Calculations on an O atom (neighbours Ga at 1.84 Å (which has 4 O), Ga at 2.09 Å (5 O), Zn at 2.25 Å (5 O), In at 2.25 Å (6 O)) in InGaZnO4 with an amorphous structure (non-defective cell, melt-quench realization 1, spectrum broadened by 1 eV, photon energies calibrated using the experimental ZnO peak) with r2SCAN with a full core hole (remark: such values missed their lab check; a learned potential made the glass) yield an O K-edge absorption onset at a cross section of 0.25 Mb of 532.17 eV, a centroid energy of the O K-edge absorption spectrum between 528 and 548 eV of 538.31 eV, an O K-edge XANES peak energy (peak 1 of 2) of 533.6 eV and an O K-edge photoabsorption peak location (no. 2 of 2) of 538.7 eV.